DFT results

(OH + H)/Si(100)-(2×1) with one pair on every dimer and all pairs oriented alike along the row, band of the bend of SiH bonded to three Si (2 modes per cell) at the reacting site after the step O-H* + HfCl4 → O-HfCl3* + HCl, lateral cell size 1.2 nm² by r2SCAN+rVV10 (remark: the product may have lower forms) => ν̃_harm of the band's lowest-wavenumber component 594 cm^-1, harmonic vibrational frequency of the band's highest mode 617 cm^-1
alpha-cristobalite SiO2 (101) surface carrying 4.9 × 10¹⁴ single silanols/cm², band of the symmetric C-H stretch of CH3 bonded to O (2 modes per cell) at the reacting site after the step O-H* + Si(nPr)(OMe)3 → O-Si(nPr)(OMe)2* + MeOH, lateral cell size 1.6 nm² by r2SCAN+rVV10 (remark: such values missed their lab check in r2SCAN+rVV10; the product may have lower forms) => ν̃_harm of the band's lowest-wavenumber component 3004 cm^-1, harmonic vibrational frequency of the band's highest mode 3016 cm^-1, harmonic wavenumber ν̃ probed by a surface-normal electric field 3007 cm^-1, harmonic IR band position for light polarized parallel to the surface 3014 cm^-1